Computed values

Formula & Symmetry & System & Theory & Remark & A(⁹¹Zr) principal value (smallest in magnitude) [MHz] & ⁹¹Zr principal hyperfine coupling constant of intermediate magnitude [MHz] & ⁹¹Zr principal hyperfine coupling constant of largest magnitude [MHz] \\
\hline
monoclinic ZrO2 & P21/c & Ge on Zr's site next to interstitial F, charge 0, spin 1/2, about C1 symmetry, nucleus: Zr with 7 O at 2.08 to 2.36 Å and 1 F at 2.15 Å, 2.21 Å from the atom with the most spin & DFT-HSE06 & a lower, rearranged state exists; the isotropic part is numerically unsure by about 3 MHz; the isotropic part lacks core polarization & 12.7 & 13.1 & 15.2 \\